Calculated properties

Ca2Mn2N (space group P4/mmm, tetragonal), -1% (001) biaxial strain by DFT (PBEsol) -> electronic DOS in a window of about ±0.4 eV centered on the Fermi energy 0.826 states/eV per atom
ZrWGe2 (space group Immm, orthorhombic), using the ZrTaGe2 cell parameters by DFT (PBE) -> electronic DOS in a window of about ±0.2 eV centered on the Fermi energy 0.646 states/eV per atom, Fermi-surface average of v_F 5.168 10⁵ m/s
ReW2O9 (space group P-3m1, trigonal), uniaxially strained by -2% along [11-20] by DFT (LDA) -> mean ε_trans 0.716 %
tetragonal BaFe2As2 (space group I4/mmm), +2.4% biaxial strain in the (001) plane by MACE-MPA-0 (machine-learned potential) -> energy difference ΔE with respect to the unstrained lattice 5.653 meV atom⁻¹, direction-averaged in-plane stress σ_ip (positive for tension) 1.989 GPa
LiCaMg2 (space group P4/mmm, tetragonal), ε_biax = +3.6% in the (001) plane, all other strains zero by DFT (PBEsol) (remark: doubtful) -> energy difference ΔE with respect to the unstrained lattice 11.47 meV atom⁻¹
ordered Sn0.875Ge0.125O (space group Cm, monoclinic) by LDA+U -> computed electronic band gap 1.23 eV
Co2CrVO6 (space group C2, monoclinic) by PBE+U -> net spin moment 0.00 μ_B/atom
NiAg2In (space group P3m1), at 8 GPa by DFT (PBE) -> electronic DOS in a window of about ±0.2 eV centered on the Fermi energy 0.504 states/eV per atom, Fermi-surface average of v_F 5.665 10⁵ m/s
Zr3Si5C8 (space group P3m1, trigonal) by DFT (r2SCAN) -> m_e* 0.89 m_0
ordered Ba0.5Ca0.5TiO3 (space group Fm-3m, cubic) by rigid-ion Morse (force field) -> volume 12.2 Å³/atom
NaHgCl2 (space group P4/mmm, tetragonal) by PET-OMat-S (machine-learned potential) -> bulk modulus B 27 GPa
cubic germanium(II) telluride, +1.5% (001) biaxial strain by MACE-MPA-0 (machine-learned potential) -> energy difference ΔE with respect to the unstrained lattice 5.239 meV atom⁻¹, direction-averaged in-plane stress σ_ip (positive for tension) 1.989 GPa
La2Ni2GaAs (space group Imm2), +1% biaxial strain in the (001) plane by SevenNet-0 (machine-learned potential) -> energy difference ΔE with respect to the unstrained lattice 0.841 meV atom⁻¹, direction-averaged in-plane stress σ_ip (positive for tension) 0.639 GPa
ordered In0.8Al0.2As (space group I-4, tetragonal) by SevenNet-0 (machine-learned potential) -> arithmetic mean of the Voigt and Reuss shear moduli 19.57 GPa, Hill-averaged Young's modulus 51.42 GPa, elastic constant C11 69.55 GPa, elastic constant C12 33.29 GPa, elastic constant C13 35.45 GPa, elastic constant C33 66.95 GPa
ordered Sn0.25Si0.75 (space group P-4m2, tetragonal) by GFN1-xTB (tight binding) (remark: without LO-TO splitting) -> top zone-centre optical mode 454 cm-1
W2PtAl5 (space group P4/mmm, tetragonal), using the W2NiAl5 cell parameters by DFT (PBEsol) -> nearest-neighbor distance averaged over all atoms 2.646 Å, mean distance between the platinum site and the 12 closest atoms 2.705 Å